{"compound": "3R-MoSe2", "space_group": "R3m", "system": "+1.5% uniaxial strain along [11-20], other dimensions held", "method": "r2SCAN+D3(BJ)", "average nearest-neighbour interatomic distance [Å]": 2.525, "min. Mo–1NN distance [Å]": 2.525, "longest Mo–neighbour distance in the first coordination sphere [Å]": 2.536}
{"compound": "Sc3Pd2Ni", "space_group": "P4/mmm", "method": "r²SCAN", "cell volume per atom [Å³ per atom]": 17.1}
{"compound": "Mg4S3O5", "space_group": "R3", "method": "r²SCAN", "cell volume per atom [Å³ per atom]": 12.7}
{"compound": "BiSbSTeSe", "space_group": "Cm", "system": "+2% biaxial strain in the (100) plane, other dimensions held", "method": "r2SCAN+D3(BJ)", "energy difference ΔE with respect to the unstrained lattice [meV/atom]": 6.184, "mean in-plane normal stress in the tension-positive convention [GPa]": 1.568}
{"compound": "TiRuAl2", "space_group": "F-43m, No. 216", "method": "PBEsol", "stiffness matrix element C44 [GPa]": 120.1, "ν_H": 0.352}
{"compound": "ZrSn2S6", "space_group": "R-3, No. 148", "method": "rVV10", "lowest Γ-point phonon frequency excluding acoustic modes (imaginary reported as negative) [cm^-1]": -44.21}
{"compound": "Si2CN4", "space_group": "Aea2, No. 41", "system": "under +2.25% shear between [001] and [100]", "method": "r²SCAN", "lowest Γ-point phonon frequency excluding acoustic modes (imaginary reported as negative) [cm^-1]": 99.10, "average ε_∞": 3.344, "n_avg (long-wavelength limit, mean over directions)": 1.829}
{"compound": "TiZn2Si", "space_group": "P4/mmm, No. 123", "method": "r²SCAN", "remark": "without LO-TO splitting", "highest-frequency Γ mode without LO–TO splitting [cm^-1]": 338}